At the LDA level, polar orthorhombic (Pca21) HfO2 with Sc on 6.25% of the cation sites and compensating vacancies on 1.56% of the O sites ((111) film at +1% biaxial strain, one quasi-random Hf30Sc2O63 cell, uniform polarization reversal with oxygen crossing the cation planes, through Pbcm) (remark: the same calculation in r2SCAN+rVV10 missed its lab check; real films switch at far lower fields) shows an intrinsic coercive field for forward switching, from the steepest slope of the energy path of 20.5 MV/cm and an E$_{c}$ (intrinsic, max. path slope, backward) of 20.1 MV/cm.
According to r²SCAN, an O atom (bonded to 3 In and 1 Ga; 3.45 Å from the defect) at an O vacancy (charge 0; the missing O was bonded to 3 In and 2 Zn; nearest metals In at 1.5 Å, In at 2.3 Å, In at 2.4 Å, Zn at 2.4 Å and Zn at 2.5 Å) in amorphous In-Ga-Zn-O (In:Ga:Zn = 4:1:1) (remark: not checked against measurements; a learned potential made the glass; with the core hole its sign may differ) has an initial-state O 1s core-level shift (CLS) from the mean O binding energy in the defect-free film of 0.32 eV and an initial-state contribution to the O 1s binding energy shift, referenced to the same atom with no defect present of 0.10 eV.
According to B2GP-PLYP-D3(BJ)//ωB97X-D3(BJ), the gas-phase ion-pair formation e⁻ + CoF(iPr-amd) → CoF⁻ + iPr-amd⁺ (rearranged) + e⁻ (iPr-amd: N,N'-diisopropylacetamidinato) (remark: not checked against measurements) has a reaction threshold energy from thermochemistry at 0 K of 8.22 eV.
At the r²SCAN ΔSCF on r²SCAN+rVV10 geometries level, a surface Si atom (bonded to 3 N, and to F of the adsorbate; 0.4 Å above the adsorbate-free surface's top heavy atom; one of 2 alike) beside reacted WF6 (split into F4W (on N) and 2 × F (on Si)) on clean (10-10) surface of β-Si$_{3}$N$_{4}$ (coverage = 0.76/nm2) (remark: its lab check passed, but had no case like this; other products may be lower) shows a Si 2p3/2 BE (vs. E$_{vac}$ of the adsorbate-free surface, one-point calibration to experiment) of 108.44 eV, a binding energy offset of the silicon 2p3/2 photoemission peak from the substrate's own peak of 1.05 eV, an initial-state part of BE(Si 2p3/2) − BE(substrate Si 2p3/2) of 0.66 eV and a ΔBE_final(Si 2p3/2) vs. substrate peak of 0.39 eV.
At the HSE06 on r²SCAN geometries level, a Zn atom (bonded to 4 O; 3.93 Å from the defect) at an O vacancy (charge 0; the missing O was bonded to 1 Ga and 2 Zn; nearest metals Ga at 1.4 Å, Zn at 1.5 Å, Zn at 1.8 Å, Ga at 3.3 Å and Ga at 3.4 Å) in amorphous Ga-Zn oxide (Ga:Zn = 1:1) (remark: such values missed their lab check; a learned potential made the glass; the sign means little, as η is near 1) shows a ⁶⁷Zn quadrupole coupling C_Q (eQV_zz/h) of -8.1 MHz.
At the TASK on r²SCAN geometries level, InAlP2 (P-4m2) with C on 6.25% of the In sites (6.8×10²⁰ cm⁻³) (ordered alloy, periodic array of neutral dopants, at the undoped r2SCAN lattice, site symmetry m, no spin-orbit coupling) (remark: not checked against measurements; another form is close in energy, and other methods may prefer it) shows a theoretical E − E$_{VBM}$ of the second-lowest minority-spin impurity band in the gap, band average of 2.44 eV, a theoretical energy of the bottom of the second-lowest minority-spin in-gap impurity band above the valence-band maximum of 2.18 eV, a theoretical E$_{max}$ of the second-lowest minority-spin gap-state band above the VB edge of 2.54 eV, a filling of the second-lowest minority-spin impurity band in the gap of 0.0 %, a C character of the second-lowest minority-spin in-gap impurity band of 14 % and a 2nd-lowest minority-spin in-gap IB weight on C's neighbors of 26 %.
According to r²SCAN, wurtzite GaN with In on 8.33% of the cation sites ((0001) film at 0% biaxial strain, one quasi-random Ga44In4N48 cell, uniform polarization reversal through the layered hexagonal structure) (remark: not checked against measurements) has a ferroelectric switching barrier of 558.1 meV per formula unit, a total energy change on polarization reversal with the dopant configuration frozen of 0.0 meV per formula unit and a spontaneous polarization P$_{s}$ (half the switched charge along c) of 130.7 μC/cm2.
At the ωB97M-V/C-PCM//B3LYP-D4 level, the wet-etch step in which aqueous HF$_{2}$⁻ breaks the Sc-N bond of the ScN cluster model ScCl$_{2}$(H$_{2}$O)-NHSc(OH)$_{2}$(H$_{2}$O) (3 additional explicit water molecules, 1 M etchant, pathway in which the metal first binds the incoming group) (remark: this method missed its lab check; no saddle was found, so a constrained structure stands in for it; includes the metal's uptake of water; the metal may hold too few waters; forms with a further bridge, which can be much lower, were left out) shows a free energy of the third transition state (Sc-N bond breaking with hydrogen transfer) with respect to the isolated reactants at 25 °C of -147.4 kJ/mol.
According to harmonic transition-state theory on optB88-vdW//rev-vdW-DF2, the reaction HfH(cyclo[CCHCHCHCH])Cl* → HfH(cyclo[CCHCHCHCH])* + Cl* on Hf/N-terminated HfN(100) (remark: the same calculation in rev-vdW-DF2 missed its lab check on barriers) has a log10 k$_{fwd}$ (s⁻¹) at 200 °C of 2.1, a log10 k$_{fwd}$ (s⁻¹) at 300 °C of 4.0, a log10 k$_{fwd}$ (s⁻¹) at 400 °C of 5.3 and a lg(k$_{rev}$/s⁻¹) at 300 °C, site-normalised, unit coverages of 8.8.
According to r²SCAN+rVV10, a surface Zn atom (bonded to 2 O and 2 F, and to F of the adsorbate; 2.7 Å below the adsorbate-free surface's top heavy atom) beside reacted HF (split into F (on Zn) and H (on O)) on fluorinated wurtzite-phase ZnO(10-10) carrying 11.9 F/nm² (coverage = 0.75/nm2) (remark: the surface is metastable, as it has a lower form; other products may be lower) has a d$_{min}$(Zn–O) of 1.96 Å, a longest Zn-O bond distance of 2.00 Å, a d$_{min}$(Zn–F) of 2.03 Å, a longest Zn-F bond distance of 2.05 Å and a Zn–F(ads) bond length of 1.98 Å.
At the HSE level, interstitial C close to the interface of a nitrided SiO$_{2}$ layer on 4H-SiC(11-20) (0.9 Å from interface 2 inside 4H-SiC, 1 C + 2 Si bonds in charge state +2, 4 Si bonds in charge state -2) (remark: one site in one model; a metastable level; the defect moves or rebonds away from this site; not converged with the cell's size; this method missed its lab check) shows a thermodynamic charge-state transition energy (0/-1) measured from the valence band top of 4H-SiC of 2.52 eV, a 0/-1 defect level measured down from the conduction-band bottom of 4H-SiC of 0.62 eV, a thermodynamic charge-state transition energy (0/-1) measured from the valence band top of amorphous SiO$_{2}$ of 5.11 eV, a trap level (0/-1) below E$_{C}$ of a-SiO$_{2}$ of 2.36 eV, a thermodynamic charge-state transition energy (-1/-2) measured from the valence band top of 4H-SiC of 1.96 eV and a -1/-2 defect level measured down from the conduction-band bottom of 4H-SiC of 1.18 eV.
At the r²SCAN level, 3C-SiC (F-43m) at a substitutional Be doping level of 7.6×10²⁰/cm³ (1.56% of Si sites) (periodic dopant array, charge state q = 0, cell fixed to the undoped r2SCAN lattice, local symmetry 3m, no SOC) (remark: not checked against measurements; another form is close in energy, and other methods may prefer it) shows a ΔE on doping, lowest split VBM level (minority spin) of -0.261 eV, a minority-spin spectral weight of the lowest level of the split valence band edge of 15 %, a dopant-induced shift ΔE of the second-lowest sublevel of the minority-spin valence-band edge of -0.082 eV, a spectral weight of the next-to-lowest minority-spin level formed by the splitting of the top of the valence band of 28 %, a shift of the third-lowest sublevel of the split valence band maximum upon doping, minority-spin channel of 0.146 eV and a spectral weight of the third-lowest level into which the valence band edge splits, minority spin of 51 %.
According to harmonic transition-state theory on RPBE//rev-vdW-DF2, the reaction Al(N(CH3)2)3* → Al(N(CH3)2)2* + N(CH3)2* on Al-terminated θ-CuAl2(001) precovered with 15.9 Al per nm² (in-plane cell area 1.83 nm²) (remark: an adsorbed state may be short-lived; the surface itself rearranges; may be too fast, as any rise to the separated fragments isn't counted) has a log10 k$_{fwd}$ (s⁻¹) at 200 °C of 9.0, a log10 k$_{fwd}$ (s⁻¹) at 300 °C of 9.8 and a log10 k$_{fwd}$ (s⁻¹) at 400 °C of 10.3.
According to r²SCAN+rVV10, a wurtzite Al$_{0.67}$Sc$_{0.33}$N(0001) film sandwiched between two Mo(110) electrodes under short-circuit boundary conditions (8 cation planes thick, ordered alloy with zigzag chains of the rarer cation, bcc Mo strained to fit the film, abrupt single-domain model, with W in place of the metal of the electrode's first plane at its top interface, polarized away from the top interface, planes counted from the interface that the polarization points away from) (remark: not checked against measurements) has an out-of-plane polar shift between the cation and anion sublattices at cation layer 7 of 0.52 Å and an out-of-plane polar shift between the cation and anion sublattices at cation layer 8 of 0.55 Å.
At the RPBE//rev-vdW-DF2 level, the dissociation of adsorbed SiH$_{3}$N(CH$_{3}$)$_{2}$ into adsorbed SiH$_{2}$N(CH$_{3}$)$_{2}$ and H on the Si-terminated C54-TiSi$_{2}$(111) surface precovered with 4.4 CH$_{3}$CH(CH$_{3}$)O/nm² (in-plane cell area 1.36 nm²) (remark: the layer has a lower arrangement that the search missed; the surface itself rearranges; counts from the reactant's rearranged layer; the top may be too high, as its layer is in a higher form than the reactant's; the search may have missed a lower arrangement of the layer; it binds differently on the clean surface) shows an E$_{TS}$(covered) − E$_{TS}$(clean), both relative to the gas phase of 3.14 eV.
At the r²SCAN level, a carbon–gallium defect pair (C$_\text{O}$–Ga$_\text{Hf}$) in ordered Hf$_{0.5}$Zr$_{0.5}$O$_{2}$ [#7] (polar orthorhombic phase, alternating Hf/Zr (001) layers, charge state +1, O site coordinated by 2 Hf (2.12–2.24 Å) and 2 Zr (2.15–2.26 Å)) (remark: such values missed their lab check) shows an O 1s binding energy shift relative to defect-free bulk in the initial-state approximation (single atom 2.0 Å from the defect centre) of 1.32 eV, an O 1s binding energy shift relative to defect-free bulk in the initial-state approximation (single atom 2.1 Å from the defect centre) of 1.32 eV, an O 1s binding energy shift relative to defect-free bulk in the initial-state approximation (single atom 2.3 Å from the defect centre) of 0.23 eV, an O 1s binding energy shift from the defect-free crystal in the initial-state approximation, for one atom 2.7 Å from the defect centre (lower value of 2 site types at this distance) of 0.05 eV, an initial-state chemical shift of the oxygen 1s binding energy, referenced to the perfect lattice, for the atom with the higher value of 2 distinct kinds lying 2.7 Å from the centre of the defect of 0.21 eV and an O 1s binding energy shift relative to defect-free bulk in the initial-state approximation (single atom 2.8 Å from the defect centre) of 0.35 eV.
According to harmonic transition-state theory on rev-vdW-DF2, the reaction SiHCl3* → SiHCl2* + Cl* on Si-terminated NbSi2(10-12) precovered with 11.7 F per nm² (1.53 nm² cell) (remark: this method missed its lab check on clean surfaces' barriers; the surface itself rearranges; the layer rearranges into a lower form than its reference; the layer has a lower arrangement that the search missed; the barrier may be too high, as the path starts above the reactants' lowest state; counts from the reactant's rearranged layer; the top may be too high, as its layer is in a higher form than the reactant's; may include a further rebuilding of the surface) has a log10 k$_{fwd}$ (s⁻¹) at 200 °C of -4.5, a log10 k$_{fwd}$ (s⁻¹) at 300 °C of -1.6 and a log10 k$_{fwd}$ (s⁻¹) at 400 °C of 0.4.
According to optB86b-vdW on r²SCAN geometries, a rhenium dopant on a nickel site in Ni-Al compound NiAl [#221] (remark: not checked against measurements) has a heat of solution of rhenium (references: bulk Re and bulk Ni) of 1.42 eV.
According to PW6B95-D3(BJ)//ωB97X-D3(BJ), the O-atom transfer IrH(PF$_{3}$)$_{3}$(g) + N$_{2}$O(g) → IrH(O)(PF$_{3}$)$_{3}$(g) + N$_{2}$(g) (remark: the same calculation in ωB97M-V missed its lab check on activation energies; strong spin-orbit coupling is left out; a far lower saddle may exist) has a H(TS) − H(separated reactants) at 298 K for triplet step 2 of 2 of 180.9 kJ/mol.
According to r²SCAN on r²SCAN+rVV10 geometries, the reaction B-N + HCl → B-Cl + H-N of one molecule with one B-N bond in sp²-bonded amorphous BN (a single typical 1.44 Å bond between the attacked B (bound to 3 N) and the leaving N (bound to 3 B, angles to the bond 110° and 119°)) (remark: not checked against measurements; the glass is a bond-switching model) has an initial-state energy (molecule next to the bond) referenced to the free gas and the bare glass of 0.64 eV.
According to HSE06 on r²SCAN+rVV10 geometries, polar o-Hf$_{0.25}$Zr$_{0.75}$O$_{2}$ with 12.5% of the cations replaced by La and 3.12% of the O sites left vacant as compensation (fully relaxed, one Zr$_{21}$Hf$_{7}$La$_{4}$O$_{62}$ SQS, uniform shift-across (SA) switching path through Pbcm, O passing through the cation planes) (remark: not checked against measurements; the polar phase is strongly distorted; includes an atom's hop to another site) has a ferroelectric switching barrier of 197.8 meV per formula unit.
At the HSE06 on r²SCAN geometries level, an In atom (neighbours O at 2.08, 2.10, 2.17, 2.18, 2.26 and 2.27 Å; nearest metal Zn at 3.01 Å; 2.6 Å from the defect) at interstitial H (charge +1; as a hydroxyl; nearest metals In at 2.6 Å, In at 2.6 Å, Zn at 2.7 Å, In at 2.8 Å and In at 3.3 Å) in amorphous In-Ga-Zn-O (In:Ga:Zn = 10:1:1) (remark: such values missed their lab check, which had only other elements; a learned potential made the glass) shows a ¹¹⁵In quadrupole coupling C_Q (eQV_zz/h) of -216 MHz and an asymmetry parameter of the nuclear quadrupole interaction of 0.43.
At the ωB97X-V level, the reactant complex of the gas-phase protolysis ReCl5 + N2H4 → Re(NH2NH)Cl4 + HCl (triplet) shows a Re-Cl internuclear distance for the bond broken in going from reactants to products of 2.27 Å, a Mayer bond order for the rhenium–chlorine bond that undergoes cleavage in the reaction of 1.08, a H-N internuclear distance for the bond broken in going from reactants to products of 1.02 Å, a Mayer bond order for the hydrogen–nitrogen bond that undergoes cleavage in the reaction of 0.94, a Re–N separation for the bond created by the reaction of 2.23 Å and a MBO of the Re–N bond that forms in the reaction of 0.57.
At the r²SCAN level, an O atom (bonded to 4 In; 2.72 Å from the defect) at interstitial H (charge -1; as a hydroxyl; nearest metals Zn at 2.2 Å, In at 2.4 Å, In at 2.6 Å, Zn at 2.7 Å and Zn at 2.8 Å) in amorphous In-Ga-Zn-O (In:Ga:Zn = 2:1:3) (remark: such values missed their lab check; a learned potential made the glass; it may ionize in a larger cell; metals trap two of the electrons, and in HSE06 such forms are almost never as stable as charge +1) shows a C_Q(¹⁷O) of -1.12 MHz and an asymmetry parameter of the nuclear quadrupole interaction of 0.60.